PBEsol on HSE06 geometries predicts that a complex of a Ca atom occupying a Hf lattice site and an O-site vacancy in monoclinic hafnium oxide (charge -1, spin 1/2, on the O site with 3 Hf at a mean 2.08 Å, about C1 symmetry, nucleus: Hf with 6 O at 2.04 to 2.23 Å, 3.44 Å from the atom with the most spin) has a net spin on the atom (in its Voronoi cell) of 0.224 electrons.
r²SCAN on HSE06 geometries gives Sc on Si's site in 3C-SiC (F-43m) (3C polytype, charge 0, spin 1/2, about C3v symmetry, nucleus: Si with 4 C at 1.88 to 1.89 Å, 3.57 Å from the atom with the most spin, mean of 3 alike) a net spin on the atom (in its Voronoi cell) of 0.000 electrons.